CuO (P63/mmc), at 3 GPa | GGA-PBE (remark: doubtful) | density of states within about 0.4 eV of the Fermi level: 0.940 states/eV per atom
zinc blende HfC | GLLB-SC (remark: doubtful) | hole mass (harmonic mean over directions): 0.777 m_e
Pb2ScTaO6 (Amm2) | r²SCAN | lowest optical phonon at the zone centre (negative if imaginary): 45.84 cm⁻¹
trigonal HfSeS (#164) | r2SCAN+rVV10 | volume: 24 Å³ per atom
orthorhombic SiGe (#38) | MACE-MPA-0 (machine-learned potential) | volume: 22 Å³ per atom
orthorhombic SnTiBa2O6 (#25), biaxial ε∥ = +1%, (001) plane | GGA-PBE | longest distance from Ba to its first shell of neighbours: 2.985 Å | strain normal to the (001) plane: -0.837 %
cubic GaRhLi2 (#216) | SevenNet-l3i5 (machine-learned potential) | lowest optical phonon at the zone centre (negative if imaginary): 161.1 cm⁻¹
InGaNAs (P3m1), +2.4% biaxial strain in the (0001) plane | PET-MAD-S 1.6 (machine-learned potential) | volume: 20 Å³ per atom